Computed values

* Hg2SnCl2 (space group R-3m): r2SCAN+rVV10 shifted to the HSE06 gap refractive index at long wavelengths 2.54, electronic permittivity 6.47, refractive index at 589 nm 2.93, birefringence at long wavelengths 0.077, birefringence at 589 nm 0.088, onset of direct absorption at 1 per μm 1.56 eV